Simulation summary

| compound | symmetry | system | theory | remark | result |
|---|---|---|---|---|---|
| NaAgHgSiSeTe3 | P1 | - | PET-OMat-S (machine-learned potential) | - | bulk modulus 16 GPa |
| TaPtAl | F-43m | - | MS2 | - | hole mass (harmonic mean over directions) 0.204 m_e |
| IrSbP | P21/c | (001)-plane biaxial strain: +1.5% | DD-RSH-CAM+SOC | - | calculated band gap 1.06 eV |
| Sc2Te2Se | Cc | applied [010]–[001] shear of +1.5% | MS1 | - | calculated band gap 0.89 eV |
| Ta3Ni | P4/mmm | - | HSE06 | without LO-TO splitting | top optical phonon 191 cm⁻¹ |
| Ge3As4 | I-43d | - | PET-OMat-S (machine-learned potential) | - | volume 23.6 Å³ per atom |
| A15 V3Ge | - | under uniaxial strain of -1.5% in the [001] direction | HSE12s | without LO-TO splitting | top optical phonon 330 cm⁻¹ |
| B3N2P | Imm2 | - | HSE06 | - | calculated band gap 1.48 eV |
| Mg3AsBr3 | Pm | - | PBEsol | without LO-TO splitting | top optical phonon 355 cm⁻¹ |
| anti-K2NiF4-type Ca4Bi2O | - | - | PBEsol+D3(BJ) | - | volume 24.6 Å³ per atom |
| Ni2AgCuIn2 | P3m1 | -3% equibiaxial strain in (11-20), other strain components zero | EV93 | - | density of states within about 0.2 eV of the Fermi level 0.445 states/eV per atom |
| 3R-molybdenum diselenide | R3m | under uniaxial strain of +1% in the [1-100] direction | GFN1-xTB (tight binding) | - | lowest optical phonon at the zone centre (negative if imaginary) 129.3 cm⁻¹ |
| Ca2ZrFeO6 | Fm-3m | at the lattice parameters of Ba2ZrFeO6 | vdW-DF | - | density of states within about 0.2 eV of the Fermi level 0.474 states/eV per atom; spin polarisation near the Fermi level -23.11 %; largest spin moment on one atom 2.730 μB |
| Ti2N (dititanium nitride) | Pnnm | at the lattice parameters of Hf2N | SevenNet-0 (machine-learned potential) | without LO-TO splitting | top optical phonon 347 cm⁻¹ |
| Nb3VAu3 | P-6m2 | - | r2SCAN | not the ground state | density 12.36 g/cm³; mean distance to the nearest neighbour 2.648 Å; lattice constant a 5.318 Å; lattice constant c 5.051 Å; mean distance from Nb to its nearest neighbour 2.535 Å; mean distance from V to its nearest neighbour 2.956 Å |
| MoRu4Co | R3 | (0001)-plane biaxial strain: -0.8% | vdW-DF2 | - | density of states within about 0.2 eV of the Fermi level 1.232 states/eV per atom |
| Al2Ru | Pmmm | - | PBEsol | - | resistivity at 300 K 8.8 μΩ cm |
| Hf2TiO6 | C2/m | - | PBEsol | - | volume 13.4 Å³ per atom |
| Cs3RbTlBr5 | P1 | - | HSE12s | - | shear modulus (Hill average) 5.66 GPa; Young's modulus (Hill average) 14.59 GPa; highest zone-centre vibration of the computed cell 84.36 cm⁻¹; energy of mixing from Cs4TlBr5 and Rb4TlBr5 in the I4 structure 2.989 meV/atom; Poisson's ratio (Hill average) 0.288; longitudinal speed of sound in a polycrystal 2.194 km/s |
| Ta6AlSn | Pm-3 | - | rSCAN | doubtful: it includes the strain energy of another functional's geometry | energy of formation -0.09 eV per atom |
| MgBiSbF12 | P1 | -1.5% biaxial strain in the (001) plane | LDA | - | calculated smallest direct gap 2.811 eV |
| Zr2Si2TeSe | P4mm | - | r2SCAN | - | volume 20.9 Å³ per atom |
| Cd2HfO4 | C2/m | +2.25% equibiaxial strain in (001), other strain components zero | r2SCAN | - | energy relative to the unstrained cell 9.193 meV/atom; mean in-plane stress, positive in tension 4.594 GPa |
| BaAsF | Cmcm | +2% biaxial strain in the (001) plane | r2SCAN | - | energy relative to the unstrained cell 5.867 meV/atom; mean in-plane stress, positive in tension 1.899 GPa |